Simulation summary

Compound; Space group; System; Method; Remark; Result
bcc technetium; -; -; r2SCAN meta-GGA; -; magnetization M 0.00 Bohr magnetons per atom
PbYSr2N; P4/mmm, #123; -; r²SCAN+rVV10; -; V/N 25.9 Å³ per atom
Mn2Be4B2O11; Cc, #9; -; HSE06 hybrid DFT; -; "largest atomic magnetic moment 2.50 μB; magnetic polarization J 0.00 T; FM stabilisation energy against the most favourable competing order -15 meV per magnetic atom"
RuCrO4; C2/m, #12; -; r²SCAN+U; -; "calculated density 5.95 g/cm3; energy relative to competing phases 6 meV atom⁻¹; N(EF) 0.33 per eV per atom"
Al3Ni8Ti5; Pm-3m, #221; -; r2SCAN meta-GGA; -; bulk elastic modulus 176 GPa
Ta3FeN6; Ia-3, #206; -; r²SCAN+rVV10; -; V/N 11.3 Å³ per atom
anti-Ruddlesden-Popper Ca4Sb2O; I4/mmm; -; r²SCAN+rVV10; -; "shear modulus μ 38 GPa; modulus of elasticity 93 GPa"
CoY4Si2; P-3, #147; -; r2SCAN meta-GGA; the magnetic order is undecided; "largest atomic magnetic moment 1.70 μB; magnetic polarization J 0.00 T; magnitude of the spin polarisation P at the Fermi energy 0.00 %; FM stabilisation energy against the most favourable competing order -4 meV per magnetic atom"
SnGeC; Cmmm, #65; -; r2SCAN meta-GGA; -; V/N 22.9 Å³ per atom
ordered AlSb0.8P0.2; I4/mmm, #139; -; r²SCAN+rVV10; -; magnetization M 0.00 Bohr magnetons per atom
Mn3N4; P-3m1, #164; -; r²SCAN+rVV10; -; "calculated density 4.94 g/cm3; energy relative to competing phases 267 meV atom⁻¹; E_coh per atom 4.53 eV/atom; N(EF) 0.33 per eV per atom"
MgB2C2; Cmce, #64; -; diffusion Monte Carlo on cohesion (with LDA's fixed nodes); -; DMC atomization energy per atom 5.97 eV/atom
PtCo7; Fm-3m, #225; (211) slab; r2SCAN meta-GGA; -; specific surface energy 2.41 J/m2
Pb2Au4O10; P2/c, #13; -; r²SCAN+rVV10; -; "calculated density 9.19 g/cm3; energy relative to competing phases 148 meV atom⁻¹; E_coh per atom 3.53 eV/atom"
CrMn2SbS6; Imma, #74; -; r²SCAN+rVV10; -; V/N 20.2 Å³ per atom
ZrCa3O5; Pnnm, #58; -; r2SCAN meta-GGA; -; "calculated density 3.93 g/cm3; energy relative to competing phases 73 meV atom⁻¹; E_coh per atom 6.26 eV/atom"